DFT results

ordered Ga0.6Al0.4P0.2Sb0.8 (11-20) (R3m, No. 160) (8.5 Å film) was studied in DFT-HSE06, where its theoretical minimum direct band gap equals 1.680 eV.
Within r2SCAN-L, a 2D form of Bi2Sb4SeTe8 (Cm, No. 8) (2 layers) is found to have a theoretical minimum direct band gap of 0.668 eV.
ordered Hg0.2Zn0.8S0.2Te0.8 (11-20) (R3m, No. 160) (6.4 Å film) was studied in DFT (LDA), where its theoretical minimum direct band gap equals 1.691 eV.
Within DFT (LDA), HgZn2S2Se (R3m, No. 160) (remark: doubtful: the gap is so narrow that the bands may be crossed or inverted) is found to have a theoretical minimum direct band gap of 0.063 eV.
The (110) surface of Ga2PBi (I-42d) (6.2 Å film) was studied in MGGAC, where its theoretical minimum direct band gap equals 0.570 eV.
Ga2Ti2O7 (010) (P2_1/c, No. 14) (4.9 Å film) was studied in DFT-HSE06, where its theoretical minimum direct band gap equals 4.617 eV.
A 2D form of ordered WSe1.5Te0.5 (P2/m, No. 10) (2 layers) was studied in DFT (LDA), where its theoretical minimum direct band gap equals 1.321 eV.
The (010) surface of CsCNSe (Pnma) (12.7 Å film) was studied in HSE12, where its theoretical minimum direct band gap equals 5.036 eV.
KCd2Zn2As3 (11-20) (R-3m, No. 166) (10.5 Å film) was studied in SG4, where its theoretical minimum direct band gap equals 0.268 eV.
CsKCd2Sb2 (P-3m1) was studied in DFT-HSE06, where its theoretical minimum direct band gap equals 0.693 eV.
CsMgInAs2 (010) (C2/m, No. 12) (8.8 Å film) was studied in N12-SX, where its theoretical minimum direct band gap equals 1.208 eV.
Within DFT-r2SCAN, FrLiZnPo2 (100) (I-4m2, No. 119) (6.8 Å film) is found to have a theoretical minimum direct band gap of 0.986 eV.